compound  space group  method  cross-section at the first peak of the O K edge by the Bethe-Salpeter equation [Mb]
NdBi2O4I  P4/mmm, No. 123  the Bethe-Salpeter equation for an X-ray absorption spectrum (on r2SCAN's bands)  2.145